First-principles data

Formula & Case & Functional & Remark & lg(A/s⁻¹) for the forward reaction of the adsorbed reactant, T = 250 °C & log10 k$_{fwd}$ (k$_{fwd}$ in s⁻¹, adsorbed reactant) at 250 °C \\
\hline
clean W(110) & reaction HfCpCl3 → C5H4Cl3Hf* + H* (by C-H scission; HfCpCl3 = trichloro(cyclopentadienyl)hafnium) at a full inhibitor layer of acetic acid (bound by AcOH → C2H3O2* + ½ H2; 7.4 per nm²), supercell area 1.48 nm², p$_{gas}$ = 10 Pa & transition-state theory on r2SCAN+rVV10 & not checked against measurements; from a constrained structure, not a true saddle; the inhibitors move aside, over an unknown barrier; with estimated vibrations & 12.2 & -38.5 \\